Calculated properties

Au₃NaO₄ (Pm3̄n, #223) by r2SCAN => modulus of rigidity 27 GPa, tensile modulus 78 GPa